DFT results

At the r2SCAN level, Ni3As [I-4, no. 82] shows a color coordinate L* of 78, a CIELAB a* of 1, a CIELAB b* of 7 and a C* value in CIELAB color space of 7. According to HSE06, SrH2Br4 [I-42d, no. 122] has a theoretical direct band gap of 5.39 eV and a bandgap calculated with spin–orbit coupling (SOC) of 5.32 eV. At the HSE06 level, Sr2HgBiAs [P2_1/m, no. 11] shows a bandgap calculated with spin–orbit coupling (SOC) of 0.00 eV. According to HSE06, Cu6Zn3As4S12 [P1, no. 1] has a theoretical direct band gap of 1.73 eV and a bandgap calculated with spin–orbit coupling (SOC) of 1.72 eV. According to r2SCAN with spin–orbit coupling, Th(NO3)2(OH)2·2H2O [C2/c, no. 15] has a VB spin splitting of 0.00 meV, a valence-band spin-splitting constant of 0.00 eV Å, a conduction-band spin splitting Δc of 0.00 meV and a spin-splitting parameter α of the conduction band of 0.00 eV Å. At the r2SCAN level, Zn4GaAl5 [C2/m] shows an imaginary part of the interband dielectric function at 3 eV of 4.7 and an imaginary part of the interband dielectric function at 5 eV of 1.2. At the r2SCAN level, ScIrZn2 [Pmmn, no. 59] shows a magnitude of e²qQ/h at the Zn site of 8.86 MHz and a highest nuclear quadrupole resonance frequency of zinc of 2.47 MHz. According to r2SCAN, Sc6Si2AsSe3 [C2/m, no. 12] has a C44 of 74.6 GPa, a C55 of 50.8 GPa, a C66 of 46.9 GPa, a C15 of 11.8 GPa, a C25 of -6.0 GPa and a C35 of -6.4 GPa. According to r2SCAN+rVV10, BaRhBiSb [Cmcm] has an imaginary part of the interband dielectric function at 3 eV of 8.0 and an imaginary part of the interband dielectric function at 5 eV of 8.0. According to r2SCAN, YZrAg [Cmcm, no. 63] has a mean atomic volume of 23.8 Å³ per atom. At the r2SCAN level, ScZr2Cu3 [Cmmm, no. 65] shows an E_form of -0.16 eV atom⁻¹. According to r2SCAN, La2Ni5C3 [P4/mbm, no. 127] has a g(EF) of 0.23 per eV per atom.